Calculated properties

formula; symmetry; theory; elastic Debye temperature [K]
FeCo3Ni2Zn2N2; Fmmm; PET-OMat-S (machine-learned potential); 486.2
NbCu2Al; P4mm; PBEsol; 420.7
Mg2LaNbO6; R3; PBEsol; 494.7
Cs4Cd2SnSi; Amm2; PBEsol; 105.4
In4AlAs5; Imm2; PBEsol; 257.9
CrSn2; I4/mmm; PBEsol; 343.1
Zn3MoO6; R3; PBEsol; 356.5
BaRhSi2; R-3m; PBEsol; 306.9
LiRhS2; P-3m1; PBEsol; 395.8
Zn2SeTe; P3m1; PBEsol; 242.0
SnPb3S3Se; Pmmm; PBEsol; 230.0
MgSr2Zn; P4/mmm; PBEsol; 222.7
C2GeSi7; Imm2; PET-OMat-S (machine-learned potential); 627.8
KNaZn2As2; P-3m1; SOGGA; 293.4
Sn3Si2; R3m; GFN1-xTB (tight binding); 227.7
WAlO4; C2/m; r2SCAN; 690.5